{"formula": "ordered Ga0.5Al0.5Sb", "sg": "No. 115", "case": "Zr_{Al} center, alloy with an ordered atomic arrangement", "xc": "DD-RSH-CAM", "distance from the Zr atom to its nearest neighbour, Sb (charge +1) [Å]": 2.78, "displacement of the Zr atom from the lattice site (charge +1) [Å]": 0.05, "distance from the Zr atom to its nearest neighbour, Sb (charge 0) [Å]": 2.81, "displacement of the Zr atom from the lattice site (charge 0) [Å]": 0.05}